DFT results

| compound | symmetry | method | result |
|---|---|---|---|
| rhombohedral Zn₂ScGa₃O₈ | R3̄m, no. 166 | SG4 | theoretical direct band gap 2.589 eV |
| tetragonal W₂MoB₂ | P4/mbm, no. 127 | PBEsol | density of states within about 0.2 eV of the Fermi energy 0.431 states/eV per atom; Voigt–Reuss–Hill shear modulus 194.3 GPa; Hill Young's modulus E_H 490.0 GPa; c11 603.3 GPa; c12 188.5 GPa; c13 232.9 GPa |
| RbSiH3 | P21/m | HSE06 | mean atomic volume 18.8 Å3/atom |
| cubic Ca₃SnTe₄ | Pm3̄m, no. 221 | PET-OMAD-S (machine-learned potential) | enthalpy of formation -1.32 eV atom⁻¹ |